First-principles data

| compound | space group | method | wavenumber of the lowest-lying optical phonon at the Brillouin zone centre (negative if imaginary) [1/cm] |
|---|---|---|---|
| Sn3P4 | P-43m | PET-OMat-S (machine-learned potential) | 79.43 |
| orthorhombic Co5 Mn3 | Pmm2 | MACE-MPA-0 (machine-learned potential) | 105.0 |